When ordered Zr₀.₅Ti₀.₅Nb [Fm3̄m, No. 225] is calculated with r²SCAN, the mass per unit volume is 7.15 g/cm3, the atomisation energy per atom is 5.66 eV/atom and the electronic density of states at the Fermi level N(EF) is 1.572 per eV per atom.
We ran r²SCAN on SrAg₂Sn₂ intermetallic [I4/mmm, No. 139] and found that its mass per unit volume is 7.00 g/cm3, its formation energy ΔEcp relative to the most competing phases is -13 meV atom⁻¹, its atomisation energy per atom is 3.19 eV/atom and its electronic density of states at the Fermi level N(EF) is 0.32 per eV per atom.
When antiperovskite Ca₃NSn is calculated with r²SCAN, the RMS Fermi velocity vF,rms is 3.73 10⁵ m/s.
We ran r²SCAN on Li₃Pd₄Pb intermetallic [I4/mmm, No. 139] and found that its plasma energy ħω_p (r2SCAN) is 4.72 eV, its 300 K resistivity of 8-nm-wide square nanowires calculated with the r²SCAN functional is 28.6 μΩ·cm, its r2SCAN electron-phonon resistivity at 77 K in the Ziman approximation is 2.05 μΩ·cm, its r2SCAN phonon-limited TCR at room temperature is 0.35 % per K, its τ_Drude(300 K) is 21.5 fs and its resistivity anisotropy ρ_max/ρ_min (r2SCAN) is 1.12.